tetragonal Ni3Ga in #139, uniaxially strained by +1.5% along [110] by DFT-PBEsol (remark: doubtful: the average over energy may be far from the value at the Fermi level itself, and can even change the other way) => DOS within ~0.2 eV of EF 1.268 states/eV per atom
tetragonal Ce2MoO6 in #121 by DFT-PBEsol (remark: doubtful) => DOS within ~0.2 eV of EF 1.677 states/eV per atom
monoclinic ordered CoGe0.4Si0.6 in #10 by LDA (VWN) => DOS within ~0.2 eV of EF 0.726 states/eV per atom, spin polarisation near the Fermi level -11.04 %, maximum local spin moment 0.362 Bohr magnetons
tetragonal Fe3Co2 in #139 by WC => DOS within ~0.2 eV of EF 0.766 states/eV per atom, spin polarisation near the Fermi level -47.59 %, maximum local spin moment 2.583 Bohr magnetons
hexagonal HfPd2Al in #194 by DFT-r2SCAN => DOS within ~0.2 eV of EF 0.509 states/eV per atom
PuS in Pm-3m by DFT-r2SCAN => DOS within ~0.2 eV of EF 0.719 states/eV per atom, mean Fermi speed 2.335 10⁵ m/s, spin polarisation near the Fermi level 93.14 %, Voigt–Reuss–Hill shear modulus 45.60 GPa, Hill-averaged Young's modulus 117.1 GPa, elastic modulus C11 151.2 GPa
Sr3Ga2As4 in C2/m, +1% uniaxial strain along [010], other dimensions held by DFT-PBEsol => DOS within ~0.2 eV of EF 0.111 states/eV per atom, energy difference ΔE with respect to the unstrained lattice 0.619 meV atom⁻¹, uniaxial stress (+ tensile, − compressive) 0.884 GPa
tetragonal La2Co4GeSb3 in #115 by mBEEF => DOS within ~0.2 eV of EF 0.640 states/eV per atom, spin polarisation near the Fermi level -6.55 %, maximum local spin moment 1.025 Bohr magnetons
orthorhombic Zr3C4 in #71 by SOGGA11 => DOS within ~0.2 eV of EF 0.420 states/eV per atom
tetragonal Sc2TiAs3 in #139 by LAK => DOS within ~0.2 eV of EF 0.402 states/eV per atom
Ta3VCo2 in Fmm2 by DFT (LDA) => DOS within ~0.2 eV of EF 0.933 states/eV per atom
orthorhombic MoRu6Co in #35, uniaxially strained by -0.8% along [010] by DFT-r2SCAN => DOS within ~0.2 eV of EF 0.927 states/eV per atom, energy difference ΔE with respect to the unstrained lattice 1.452 meV atom⁻¹, uniaxial stress (+ tensile, − compressive) -4.131 GPa